DFT results

With HSE06, we obtain for rhombohedral Tl₃GeTe₃ (R3̄, rhombohedral) a computed band gap of 1.32 eV.